Calculated properties

When TaCl5 adsorbed on the CH3CH(CH2)CH3-precovered Al-terminated Al3Ta(110) surface (3.6 CH3CH(CH2)CH3/nm²) (1.4 nm² of surface per periodic cell) is calculated with r²SCAN+rVV10//rev-vdW-DF2 (remark: a rough estimate, and no saddle; the path's top lies elsewhere), the energy barrier for the molecule to penetrate the adlayer, relative to the gas phase is 0.64 eV.
We ran RPBE//rev-vdW-DF2 on Ni(CO)4* on CH3-precovered Ni-terminated δ-Ni2Si(100) (cell axes ordered b < a < c, 5.7 CH3 per nm²) (1.05 nm² of surface per periodic cell) (remark: a rough estimate, and no saddle; the path's top lies elsewhere) and found that its energy barrier for the molecule to penetrate the adlayer, relative to the gas phase is 1.67 eV.
We ran rev-vdW-DF2 on IrCl3 adsorbed on Si-terminated IrSi(011) (axes b < a < c) precovered with 7.6 Cl per nm² (1.57 nm² cell) (remark: a rough estimate, and no saddle; the path's top lies elsewhere) and found that its energy barrier for the molecule to penetrate the adlayer, relative to the gas phase is 1.56 eV.
When Al(CH3)2Cl adsorbed on the CO-precovered Al-terminated RuAl(100) surface (11.2 CO/nm²) (1.07 nm² of surface per periodic cell) is calculated with RPBE//rev-vdW-DF2 (remark: a rough estimate, and no saddle), the energy barrier for the molecule to penetrate the adlayer, relative to the gas phase is 5.66 eV.
We ran rev-vdW-DF2 on Al(CH3)3 adsorbed on Rh(211) precovered with 7.5 CH3 per nm² (1.07 nm² cell) (remark: a rough estimate, and no saddle) and found that its energy barrier for the molecule to penetrate the adlayer, relative to the gas phase is 0.51 eV.
When Al(C2H5)3 adsorbed on the CH3-precovered Al-terminated Al3Ti(110) surface (7.1 CH3/nm²) (1.4 nm² of surface per periodic cell) is calculated with optB88-vdW//rev-vdW-DF2 (remark: the layer has a lower arrangement that the search missed; the search may have missed a lower arrangement of the layer; the layer is metastable; a rough estimate, and no saddle; the path's top lies elsewhere), the energy barrier for the molecule to penetrate the adlayer, relative to the gas phase is 0.92 eV.